{"compound": "W(110) slab with a single Zr-for-W substitution at 4.4 Å depth", "method": "rev-vdW-DF2", "remark": "this method missed its lab check on pure metals", "substitutional formation energy E_form (Zr supplied by solid zirconium, W removed to solid tungsten) [eV]": -0.08}
{"compound": "Mo in place of one Ti atom 1.1 Å below the Si/Ti-terminated Ti5Si3(0001) surface", "method": "BEEF-vdW on rescaled rev-vdW-DF2 geometries", "remark": "the same calculation in rev-vdW-DF2 missed its lab check on pure metals", "substitutional formation energy E_form (Mo supplied by solid molybdenum, Ti removed to solid titanium) [eV]": 0.28, "E_seg (vs. equivalent site 3.8 Å deep, negative when this site is preferred) [eV]": 0.09}
{"compound": "substitutional Sc at the Ti site 2.8 Å below the Si/Ti-terminated C54-TiSi2(131) surface", "system": "axes a < b < c", "method": "BEEF-vdW on rescaled rev-vdW-DF2 geometries", "remark": "the same calculation in rev-vdW-DF2 missed its lab check on pure metals", "substitutional formation energy E_form (Sc supplied by solid scandium, Ti removed to solid titanium) [eV]": 0.75, "E_seg (vs. equivalent site 4.6 Å deep, negative when this site is preferred) [eV]": 0.00}